With PET-OMAD-S (machine-learned potential), we obtain for a neutral H interstitial in Pt5AgSi (P4/mmm) (28-atom cell, from the pure elements) a defect formation enthalpy ΔHf of -0.11 eV.
Calculations on As-site Pb (Pb_{As}) (site 2 of 3) in Sr2PtCu3As4 (P-4m2) (25% Pb) with r2SCAN yield an a-axis length of 4.403 Å, a lattice constant c of 10.41 Å, an average bond length at the dopant site (4 nearest neighbors) of 2.669 Å and a change in cell volume per atom of 6.614 %.
With vdW-DF3-opt1, we obtain for Cs2AsP2 (C2/m) an orientationally averaged effective hole mass (harmonic average) of 0.647 mₑ.
With LDA, we obtain for the (110) surface of Sc2AgGa (P4/mmm) (7.0 Å film) a work function Φ of 3.93 eV.
Calculations on N substituting for O (site 2 of 2) in WV2O6 (P42/mnm) (8.33% N) with HSE12s yield a total magnetization of the cell of 7 μB and a largest single-site spin moment (m_max) of 1.657 μB.
With PET-OMAD-S (machine-learned potential), we obtain for K2CdSiTe4 (I-42m) a ΔEf of -0.58 eV/atom.
Calculations on the (10-10) surface of Y3PtAl3Ge2 (P-62m) (12.0 Å film) with LDA (remark: doubtful: it includes the strain energy of another functional's geometry) yield a specific surface energy of 1.36 J m⁻².
Calculations on Sb substituting for Se in 2H-NbSe2 (P63/mmc) (1 in 36) with HSE06+D3(BJ) (remark: doubtful: the cells may differ in a second way, such as a distortion that only some of them made, so their differences needn't come from the stated change) yield a substitutional energy of 1.42 eV.